Computed values

DFT (PBEsol) run on Rb₂PdF₃Cl (space group Amm2) finished: calculated smallest direct gap = 1.695 eV
BLYP run on CsCaSbCl₆(112̄0) surface (space group P312), 10.5 Å thin film finished: calculated smallest direct gap = 3.203 eV
HISS+SOC run on Rb₂CdSbH (space group P2₁/m) finished: calculated smallest direct gap = 2.312 eV
HISS run on ZnTe (space group P6₄22) finished: calculated smallest direct gap = 1.667 eV; vs observed: ZnTe (F-43m): band gap = 2.26 eV (298 K)